Computed values

hybrid DFT (HSE06) gives triclinic Mg5Zn14ScO(OH)20F19 (space group P1, #1) a calculated band gap E_g of 5.29 eV.

DFT (PBEsol) predicts that triclinic Li3MgTaO5 (space group P-1, #2) has a calculated band gap E_g of 4.47 eV.

r2SCAN+rVV10 predicts that monoclinic TcGa31Sn7Sb16AsTe8 (space group Cm, #8) has a calculated band gap E_g of 0.21 eV.

G0W0 with spin-orbit coupling gives trigonal Zn2Sc3In5Sn2O18 (space group P3, #143) a calculated band gap E_g of 4.27 eV.

hybrid DFT (HSE06) predicts that Ag2BiCl2F3 (space group P-1) has a calculated band gap E_g of 3.30 eV.

hybrid DFT (HSE06) gives Li8PbCd4Sn3Te16 (space group Pm) a calculated band gap E_g of 1.18 eV.

DD-r2SCANH predicts that cubic Si33C31 (space group P-43m, #215) has a calculated band gap E_g of 1.98 eV.

hybrid DFT (HSE06) gives orthorhombic Be3TeSe2 (space group Cmc21, #36) a calculated band gap E_g of 3.61 eV.

hybrid DFT (HSE06) predicts that orthorhombic Rb3Hg2F7 (space group Cmcm, #63) has a calculated band gap E_g of 3.13 eV.

hybrid DFT (HSE06) predicts that tetrarooseveltite (BiAsO4) has a calculated band gap E_g of 4.41 eV.

DFT (PBEsol) predicts that hexagonal Ti8VB18 (space group P6/mmm, #191) has a calculated band gap E_g of 0.00 eV.

hybrid DFT (HSE06) gives triclinic Ca5Zn3Ge4O16 (space group P-1, #2) a calculated band gap E_g of 4.61 eV.

hybrid DFT (HSE06) gives CmSb12As11Te36 (space group Cm) a calculated band gap E_g of 0.58 eV.

hybrid DFT (HSE06) gives monoclinic Cu2BeSiTeS3 (space group Pc, #7) a calculated band gap E_g of 2.82 eV.

hybrid DFT (HSE06) gives orthorhombic Mg3GeTa6O20 (space group Cmm2, #35) a calculated band gap E_g of 4.38 eV.

hybrid DFT (HSE06) gives ScAl3C3 (space group Pnma) a calculated band gap E_g of 0.87 eV.